With DLPNO-CCSD(T)/CBS//B3LYP-D4 plus ωB97M-V/SMD solvation, we obtain for Si–F bond scission via acid hydrolysis with H3O⁺(aq) in the post-halogen-etch silicon model cluster Si(SiH3)3–F (3 further explicit waters, etchant at 1 mol/L, direct path with no adduct) (remark: this method missed its lab check; a structure keeps a stray imaginary mode; rough, as its top isn't a saddle; probably too high, as the hydronium must stay beside the bond) a Gibbs energy of activation at 25 °C taken as the largest increase from the reactants or any preceding minimum of 97.5 kJ/mol and a log10 k (Eyring, per bond, k in s⁻¹, 25 °C, 1 M etchant) of -4.3.
Calculations on ZnEt2 adsorbed on fluorinated α-Al2O3(0001), with 15.3 bridging F per nm² (coverage 0.73 per nm², intact) with r2SCAN+rVV10 yield a deformation energy of the surface of 0.00 eV, a ΔE_def of the adsorbate of 0.01 eV, an interaction term of the adsorption energy, with adsorbate and surface in their deformed geometries of -0.42 eV and a nonlocal correlation contribution to the adsorption energy (dispersion) of -0.31 eV.